Calculated properties

monoclinic Ti6ZnGa2 [C2/m]
functional: DFT (r2SCAN)
average interband ε₂ between 800 and 2500 nm: 35

tetragonal Ta4ZnGa [P4/mcc]
functional: DFT (r2SCAN)
average interband ε₂ between 800 and 2500 nm: 29

YCoGa5 [P4/mmm]
functional: DFT (r2SCAN)
average interband ε₂ between 800 and 2500 nm: 29

tetragonal Hf3Cu4 [I4/mmm]
functional: DFT (r2SCAN)
average interband ε₂ between 800 and 2500 nm: 23

orthorhombic SrPd5Au7 [Imm2]
functional: DFT (r2SCAN)
average interband ε₂ between 800 and 2500 nm: 38

tetragonal RuIrCu [P4/nmm]
functional: DFT (r2SCAN)
average interband ε₂ between 800 and 2500 nm: 75

tetragonal La2YFeBi [P4/mmm]
functional: r2SCAN+rVV10
average interband ε₂ between 800 and 2500 nm: 15

rhombohedral Au2BiSb3 [R-3]
functional: r2SCAN+rVV10
average interband ε₂ between 800 and 2500 nm: 40

RhTi3Te6 [R-3]
functional: DFT (r2SCAN)
average interband ε₂ between 800 and 2500 nm: 28

tetragonal Zr4Si3Sb5 [P-4m2]
functional: DFT (r2SCAN)
average interband ε₂ between 800 and 2500 nm: 16

orthorhombic Sc2MgIr2 [Immm]
functional: DFT (r2SCAN)
average interband ε₂ between 800 and 2500 nm: 29

rhombohedral Sc4MgIr2Ga [R-3m]
functional: DFT (r2SCAN)
average interband ε₂ between 800 and 2500 nm: 32

tetragonal W4Mo5Cr [P4/mmm]
functional: DFT (r2SCAN)
average interband ε₂ between 800 and 2500 nm: 25

cubic LaW4O12 [Im-3m]
functional: r2SCAN+U
average interband ε₂ between 800 and 2500 nm: 2.8

Ca5Au2Sb5 [C2/m]
functional: r2SCAN+rVV10
average interband ε₂ between 800 and 2500 nm: 12

monoclinic La2Pt4B [P21/m]
functional: DFT (r2SCAN)
average interband ε₂ between 800 and 2500 nm: 35

orthorhombic LaRhAs2 [Cmcm]
functional: DFT (r2SCAN)
average interband ε₂ between 800 and 2500 nm: 25

Y5AlSe4 [I4/m]
functional: DFT (r2SCAN)
average interband ε₂ between 800 and 2500 nm: 13

orthorhombic ScHf2Ni4Ge2Si2 [Immm]
functional: DFT (r2SCAN)
average interband ε₂ between 800 and 2500 nm: 22

hexagonal Y3Rh9Sn3P2 [P-62m]
functional: DFT (r2SCAN)
average interband ε₂ between 800 and 2500 nm: 30

orthorhombic TiAlSi [Cmcm]
functional: DFT (r2SCAN)
average interband ε₂ between 800 and 2500 nm: 25

tetragonal ordered TiNiCuIn0.5Al0.5 [P-4m2]
functional: DFT (r2SCAN)
average interband ε₂ between 800 and 2500 nm: 33

hexagonal Sc3Mo2Si3 [P63/mcm]
functional: DFT (r2SCAN)
average interband ε₂ between 800 and 2500 nm: 34

BaLaPt8B2 [P6/mmm]
functional: DFT (r2SCAN)
average interband ε₂ between 800 and 2500 nm: 37